[HSE06] Bi2 Cl1 Eu1 O4 (P4/mmm), neutral V_Eu center, 32-atom cell, from the pure elements (remark: doubtful: it includes the strain energy of another functional's geometry): energy of formation = 14.84 eV
[PBEsol+DMFT] AlB2-type CrB2, Rh_Cr center, 1 in 8: largest long-lived d-shell local moment in the paramagnetic state = 1.611 μB, largest equal-time local magnetic moment of any d shell = 2.381 μB
[BEEF-vdW] Ag5 Al1 Cu6 (Cm), neutral V_Ag center (next to 7 Ag and 6 Cu), 36-atom cell: N(E) within ~0.4 eV of EF = 0.283 states/eV per atom
[PBEsol] Ge2 O6 Sn1 Zn1 (R3), neutral F_i center, 40-atom cell: N(E) within ~0.4 eV of EF = 0.049 states/eV per atom
[SevenNet-0 (machine-learned potential)] As8 Hg1 Mg2 Si4 Zn1 (Pm): polycrystalline shear modulus in the Voigt-Reuss-Hill approximation = 12.12 GPa, E_VRH = 33.53 GPa, highest zone-center phonon frequency of the computed cell = 385.5 1/cm, mixing energy relative to MgHgSi2As4 and MgZnSi2As4 in the Ama2 structure = 0.842 meV per atom, ν_VRH = 0.384, polycrystalline longitudinal sound velocity = 3.833 km s⁻¹
[HSE06] In5 Sn6(110) (C2/m), 16.2 Å film (remark: doubtful: it includes the strain energy of another functional's geometry): surface formation energy = 0.28 J/m2
[v2-sregTM] Bi2 Hg1(10-10) (P-3m1), 3.9 Å film: WF = 4.26 eV
[r2SCAN] N4 Ti3 V3 Zr2 (Pm), B_N center (next to 2 Ti and 4 V), 1 in 8: N(E) within ~0.4 eV of EF = 0.589 states/eV per atom